MACE-MPA-0 (machine-learned potential) predicts that Ta4NbMo3C4 (space group Pm) has a lowest Γ-point phonon frequency excluding acoustic modes (imaginary reported as negative) of 78.17 cm-1.